Simulation summary

Task: estimate the HSE06@PBE result for ordered Mg0.375Zn0.625S (#6).
Answer: calculated E_gap 3.54 eV

Q: What does r2SCAN meta-GGA give for Al2Co (P4/mmm)?
A: The crystallographic density D_x is 4.285 g/cm3, the average nearest-neighbor distance is 2.427 angstrom, the lattice parameter a is 4.081 angstrom, the c-axis lattice parameter is 2.627 angstrom and the ⟨d_NN⟩ (Co site, 10-fold coordination) is 2.467 angstrom.

Task: estimate the MACE-MPA-0 (machine-learned potential) result for TiScBi2O6 (#87).
Answer: lowest ω_opt(Γ) (< 0 if imaginary) -102.3 1/cm

Task: estimate the GFN1-xTB (tight binding) result for ordered Si0.5Sn0.5 (#15) (+0.5% biaxial strain in the (001) plane).
Answer: lowest ω_opt(Γ) (< 0 if imaginary) 21.53 1/cm

Q: What does rev-vdW-DF2 give for hexagonal GeSb4Te7 (P-3m1)?
A: The volume per atom is 31.6 A^3/atom.

Q: What does r2SCAN meta-GGA give for SnGaNi6 (#187) (+3.6% biaxial strain in the (0001) plane, other dimensions held)?
A: The calculated E_gap is 0.00 eV.

Task: estimate the DFT (PBE) result for VSc2N3 (#164) (+3.6% uniaxial strain along [11-20], other dimensions held).
Answer: electronic DOS in a window of about ±0.2 eV centered on the Fermi energy 0.294 states/eV per atom

Q: What does rigid-ion Morse (force field) give for scandium aluminate (#146) (R3 order with 50% unlike pairs)?
A: The polycrystalline transverse sound velocity is 4.950 km s⁻¹ and the Debye temperature (elastic) is 763.7 K.
Measurements on ScAlO3 (perovskite, Pnma) find a transverse speed of sound of 5.72 km/s (isotropic aggregate value).

Q: What does vdW-DF-C09 give for ordered Hf0.6Zr0.4N (#166)?
A: The volume per atom is 11.7 A^3/atom.

Task: estimate the HSE06 hybrid DFT result for a free-standing 2D crystal of WSeTe (+4.5% biaxial strain in its plane).
Answer: calculated direct band gap 1.288 eV

Task: estimate the PBE+D3 result for Ba2CaSi6 (P-3m1).
Answer: electronic DOS in a window of about ±0.2 eV centered on the Fermi energy 0.292 states/eV per atom

Q: What does DFT (PBEsol) give for palladium ditelluride (#205)?
A: The G_H is 29.34 GPa, the Young's modulus (Voigt–Reuss–Hill average) is 79.47 GPa, the C11 is 131.2 GPa, the C12 is 70.57 GPa, the C44 is 28.70 GPa and the Poisson's ratio ν_H in the Hill approximation is 0.354.